Simulation summary

Q: What does r2SCAN give for a free-standing 0.46 nm thick (111) film of Mo3Al (space group Pm-3n) (7 atomic layers, both faces Al-terminated, 300 K, current along [10-1], by projection on atomic spheres)?
A: The ballistic conductance projected onto layer 1 from the top (Al), normalised to the total is 2.2 %, the ballistic conductance projected onto layer 2 from the top (Mo), normalised to the total is 33.5 %, the ballistic conductance projected onto layer 3 from the top (Al), normalised to the total is 0.8 %, the ballistic conductance projected onto layer 4 from the top (Mo), normalised to the total is 25.5 %, the ballistic conductance projected onto layer 5 from the top (Al), normalised to the total is 0.8 % and the ballistic conductance projected onto layer 6 from the top (Mo), normalised to the total is 34.9 %.

Task: estimate the ωB97M-V//ωB97X-D3(BJ) result for the gas-phase dissociative electron attachment e⁻ + ZnEt(NMe2) → ZnEt + NMe2⁻ (remark: not checked against measurements).
Answer: Eth (thermochemical, 0 K) 2.43 eV

Task: estimate the harmonic transition-state theory on RPBE//rev-vdW-DF2 result for the dissociation of adsorbed SiI2CH3 into adsorbed CH3 and SiI2 on the Si-terminated TaSi2(10-12) surface.
Answer: base-10 logarithm of the forward reaction rate constant in s⁻¹ at 200 °C 2.4, base-10 logarithm of the forward reaction rate constant in s⁻¹ at 300 °C 4.2, base-10 logarithm of the forward reaction rate constant in s⁻¹ at 400 °C 5.4 and 300 °C reverse rate constant per site at unit coverages, log10(k/s⁻¹) 6.1

Task: estimate the scalar-relativistic MP2 result for the Ne + Pb system (two neutral atoms in free space) (b = 0 trajectory on the lowest electronic state found, as a function of relative translational energy) (remark: not checked against measurements; lacks spin-orbit coupling, which matters here).
Answer: minimum interatomic separation R_min in a collision at 1 eV 2.111 Å, minimum interatomic separation R_min in a collision at 3 eV 1.841 Å, minimum interatomic separation R_min in a collision at 10 eV 1.548 Å, minimum interatomic separation R_min in a collision at 30 eV 1.291 Å and minimum interatomic separation R_min in a collision at 100 eV 1.020 Å

Task: estimate the transition-state theory with Eckart tunneling on PBE0-D3(BJ)//ωB97X-D3(BJ) result for the gas-phase reaction HfI4 + Si(OCH3)(OSiH3)3 → Hf(CH3O)I3 + SiI(OSiH3)3 (second reactant: a molecular model of a methoxy group; surface modeled: silica) (remark: not checked against measurements; another of the model's groups binds in the highest saddle, which may lie too low; overstated, as the saddle lies below the reactants).
Answer: common logarithm of the high-pressure limiting rate coefficient in cm³ molecule⁻¹ s⁻¹ at 100 °C -19.3, common logarithm of the high-pressure limiting rate coefficient in cm³ molecule⁻¹ s⁻¹ at 200 °C -19.0, common logarithm of the high-pressure limiting rate coefficient in cm³ molecule⁻¹ s⁻¹ at 300 °C -18.7 and common logarithm of the high-pressure limiting rate coefficient in cm³ molecule⁻¹ s⁻¹ at 400 °C -18.4

Task: estimate the HSE06 result for an O vacancy (charge +1; the missing O was bonded to 2 In and 2 Zn; nearest metals In at 2.0 Å, Zn at 2.3 Å, Zn at 2.5 Å, In at 2.7 Å and Zn at 3.2 Å) in amorphous ternary oxide containing indium and zinc in a mole ratio of 1 to 2 (remark: not checked against measurements; a learned potential made the glass; it may ionize in a larger cell).
Answer: energy above the average of the two neighbouring charge states (positive values indicate a form that is never stable) 0.40 eV

Task: estimate the r2SCAN result for interstitially dissolved oxygen at the asymmetric 22° boundary between (10 -9 -1 7) and (5 -11 6 7) facing planes in hcp ruthenium (stability rank 1 (of 136 sites, from the most stable down) by ML interatomic potential, 0.84 solute atoms per nm² of area) (remark: not checked against measurements).
Answer: segregation energy relative to the most stable bulk Ru site (negative = bound) -2.43 eV

Task: estimate the HSE06 result for an interstitial beryllium atom (Be_i) in Si (silicon) (total magnetic moment 1 μB for q = +1 and 0 μB for q = 0, metastable configuration at q = 0) (remark: such energies were too low in their lab check).
Answer: photon energy of vertical emission on electron capture at charge +1, if radiative 0.18 eV, vertical photoionization energy for electron emission from charge state 0 0.27 eV, vertical emission energy for radiative hole capture at charge state 0 0.86 eV and vertical optical ionization energy, hole to the valence band, initial charge state +1 0.96 eV

Task: estimate the scalar-relativistic CCSD(T) result for the O + Ir system (two neutral atoms in free space) (lowest state found, referenced to the free atoms) (remark: not checked against measurements; lacks spin-orbit coupling, which matters here).
Answer: potential energy of interaction with the atoms 0.8 Å apart 151.0 eV, potential energy of interaction with the atoms 0.9 Å apart 84.84 eV, potential energy of interaction with the atoms 1 Å apart 47.06 eV, potential energy of interaction with the atoms 1.1 Å apart 24.61 eV, potential energy of interaction with the atoms 1.2 Å apart 11.07 eV and potential energy of interaction with the atoms 1.3 Å apart 3.079 eV

Q: What does transition-state theory on optB88-vdW//r2SCAN+rVV10 give for butanethiol adsorbed on α-cristobalite SiO2(101) with a surface Si-H density of 4.9 nm⁻² (lateral cell area 1.63 nm², under 10 Pa of gas) (remark: not checked against measurements)?
A: The log10 of the equilibrium fractional coverage by the intact molecule at 250 °C, ignoring reactions is -7.9.

Q: What does a collision-limit estimate on CCSD(T)//PBE0-D3(BJ) give for the gas-phase reaction GeCl2(NH2)2 → GeCl2(NH2) + NH2 (remark: not checked against measurements)?
A: The upper bound on log10(k∞/s⁻¹) at 200 °C is -21.3, the upper bound on log10(k∞/s⁻¹) at 300 °C is -14.3 and the upper bound on log10(k∞/s⁻¹) at 400 °C is -9.5.

Task: estimate the r2SCAN+rVV10 result for the reaction Hf(NMe2)4 → C8H23HfN4* + H* (by C-H scission; Hf(NMe2)4 = tetrakis(dimethylamido)hafnium) on bare CoSi2(111), ending in a Si-Co-Si trilayer (1.10 nm² cell) (remark: this method missed its lab check on barriers).
Answer: barrier height measured from the adsorbed state 1.28 eV and apparent barrier (transition state vs. separated reactants) -2.61 eV